amorphous In-Ga-Zn oxide (In:Ga:Zn = 1:4:1), Zn atom (bonded to 4 O at 1.92 to 2.05 Å), defect-free, quenched sample 6 / r²SCAN with semicore states (remark: such values missed their lab check; a learned potential made the glass) / ⁶⁷Zn C_Q 23.9 MHz
amorphous Ga-Zn oxide (Ga:Zn = 1:5), Zn atom (with a share of the trapped electrons; neighbours O at 1.99, 2.05 and 2.17 Å; nearest metal Zn at 2.42 Å; 4.03 Å from the defect) at interstitial H (charge -1; as a hydroxyl; nearest metals Zn at 2.5 Å, Zn at 2.5 Å, Zn at 3.3 Å, Zn at 3.4 Å and Zn at 3.6 Å) / HSE06 on r²SCAN geometries (remark: such values missed their lab check; a learned potential made the glass; it may ionize in a larger cell; metals trap two of the electrons, and in HSE06 such forms are almost never as stable as charge +1) / ⁶⁷Zn C_Q -20.9 MHz / η (EFG) 0.52
amorphous gallium zinc oxide with an atomic Ga:Zn ratio of 1:1, Zn atom (bonded to 4 O; 3.51 Å from the defect) at an O vacancy with one H 2.8 Å away (charge -1; as H on metal; the missing O was bonded to 2 Ga and 1 Zn; the metals nearest to the vacant site are Ga at 1.5 Å, Zn at 1.9 Å, Ga at 2.1 Å, Zn at 3.3 Å and Ga at 3.4 Å) / HSE06 on r²SCAN geometries (remark: such values missed their lab check; a learned potential made the glass; metals trap two of the electrons) / ⁶⁷Zn C_Q -24.3 MHz
amorphous mixed oxide of indium, gallium and zinc in the atomic proportions 2:1:3, Zn atom (bonded to 4 O; 3.41 Å from the defect) at an O vacancy (charge +2; the missing O was bonded to 3 In and 1 Zn; nearest metals In at 2.1 Å, In at 2.4 Å, In at 2.7 Å, Zn at 2.8 Å and Zn at 3.4 Å) / DFT-r2SCAN (remark: such values missed their lab check; a learned potential made the glass; includes a lasting rearrangement of the glass) / ⁶⁷Zn C_Q -16.5 MHz / η (EFG) 0.36
amorphous gallium zinc oxide with an atomic Ga:Zn ratio of 1:2, Zn atom (bonded to 4 O at 1.89 to 2.20 Å), defect-free quenched configuration #5 / LAK on r²SCAN geometries (remark: such values missed their lab check; a learned potential made the glass) / ⁶⁷Zn C_Q 30.3 MHz
amorphous gallium zinc oxide with an atomic Ga:Zn ratio of 5:1, Zn atom (with a share of the trapped electrons; neighbours O at 1.93, 2.00 and 2.12 Å; nearest metal Ga at 2.58 Å; 1.67 Å from the defect) at an O vacancy with one H 2.4 Å away (charge -1; as H on metal; the missing O was bonded to 2 Ga and 1 Zn; the metals nearest to the vacant site are Ga at 1.5 Å, Zn at 1.7 Å, Ga at 2.1 Å, Ga at 2.6 Å and Ga at 2.9 Å) / DFT-r2SCAN (remark: such values missed their lab check; a learned potential made the glass; metals trap two of the electrons; the sign means little, as η is near 1) / ⁶⁷Zn C_Q 12.9 MHz / η (EFG) 0.99
amorphous indium zinc oxide with an atomic In:Zn ratio of 1:5, Zn atom (bonded to 5 O at 1.99 to 2.16 Å), defect-free quenched configuration #5 / r²SCAN with semicore states (remark: such values missed their lab check; a learned potential made the glass; the sign means little, as η is near 1) / ⁶⁷Zn C_Q 12.1 MHz
amorphous mixed oxide of indium, gallium and zinc in the atomic proportions 2:1:1, Zn atom (neighbours O at 1.89, 1.91 and 2.06 Å; H at 1.66 Å; nearest metal In at 2.88 Å; 1.66 Å from the defect) at an O vacancy with one H 3.4 Å away (charge -1; as H on metal; the missing O was bonded to 3 In and 1 Zn; the metals nearest to the vacant site are Ga at 1.6 Å, In at 1.7 Å, In at 2.4 Å, Zn at 3.0 Å and In at 3.6 Å) / HSE06 on r²SCAN geometries (remark: such values missed their lab check; a learned potential made the glass; metals trap two of the electrons, and in HSE06 such forms are almost never as stable as charge +1) / ⁶⁷Zn C_Q -25.7 MHz / η (EFG) 0.69